DFT results

| crystal | symmetry | case | theory | remark | result |
|---|---|---|---|---|---|
| MnRhZn2 | P4/mmm, #123 | - | DFT (PBEsol) | - | C11 198.2 GPa; C12 130.9 GPa; C13 136.8 GPa; C33 169.2 GPa; C44 99.67 GPa; highest phonon frequency at q = 0 for the cell used in the calculation 253.8 cm⁻¹ |
| CuAgSc2S4 | P222_1, #17 | (2,2) superlattice | DFT (PBEsol) | - | V/N 21.7 Å3/atom |
| Pd3Pt3Cu4 | P2/m, #10 | (1,1) superlattice | r2SCAN meta-GGA | - | V/N 13.8 Å3/atom |
| Nb2Co3Si | P63/mmc | - | WC | doubtful: it includes the strain energy of another functional's geometry | formation energy from the elements -0.51 eV per atom |
| InB2 | P6/mmm, #191 | - | DFT-LDA | - | V/N 11.3 Å3/atom |
| CsRbCd2SbBi | Pmm2 | 1 + 1 superlattice | r2SCAN meta-GGA | - | ρ_calc 5.788 g/cm^3; ⟨d_NN⟩ 3.264 Å; unit-cell parameter a 7.064 Å; cell parameter along the b axis 7.066 Å; unit-cell edge length c 8.897 Å; average distance between Rb and its 9 nearest neighbours 3.849 Å |
| MoWIrCo | P4/mmm, #123 | (1,1) superlattice | DFT (PBEsol) | - | formation energy from the elements -0.14 eV per atom |
| Mg3Cd3S2Te4 | Cm, #8 | - | rev-vdW-DF2 | - | theoretical bandgap 1.07 eV |